First-principles data

[HSE06 hybrid DFT] KLiAg2Cl6 [P1]: calculated E_gap = 0.1 eV